crystal  symmetry  system  theory  cleaving energy [J m-2]
HfTe2  No. 164  two-dimensional (2D) nanosheet, 2L  optB88-vdW  0.38
BiSbTe3  No. 160  two-dimensional (2D) nanosheet, 2L  r2SCAN+rVV10  0.31
In6TeSSe4  No. 8  two-dimensional (2D) nanosheet, layer count 1  PBE+D3(BJ)  0.53
C  No. 166  two-dimensional (2D) nanosheet, 3L  LDA  0.13
ordered W0.5Mo0.5Te2  No. 8  two-dimensional (2D) nanosheet, 2L  PBE+D3(BJ)  0.61
SnZnSe2  No. 160  two-dimensional (2D) nanosheet, 3L  SevenNet-0+D3(BJ) (machine-learned potential)  0.35
WMo2S3Se3  Cm  sheet, 2 layers  PBE+D3(BJ)  0.56
Bi3SbTe6  No. 6  two-dimensional (2D) nanosheet, layer count 1  MACE-MPA-0+D3(BJ) (machine-learned potential)  0.49
AlN  No. 187  two-dimensional (2D) nanosheet, 4L  rVV10  0.58
Ge2Sb4Se3Te5  No. 8  two-dimensional (2D) nanosheet, layer count 1  rev-vdW-DF2  0.42
ordered Cd0.5Zn0.5Cl2  No. 12  two-dimensional (2D) nanosheet, 2L  PBEsol+D3(BJ)  0.40
WSSe  No. 164  two-dimensional (2D) nanosheet, layer count 1  PBE+D3(BJ)  0.57
W2MoS6  No. 8  two-dimensional (2D) nanosheet, 3L  PET-OMat-S+D3(BJ) (machine-learned potential)  0.52
ordered InTe0.5Se0.5  No. 156  two-dimensional (2D) nanosheet, 3L  SevenNet-0+D3(BJ) (machine-learned potential)  0.33
Sn3ZnO4  No. 25  two-dimensional (2D) nanosheet, 2L  LDA  0.44
InSbSeTe2  No. 160  two-dimensional (2D) nanosheet, 3L  PET-OMat-S+D3(BJ) (machine-learned potential)  0.50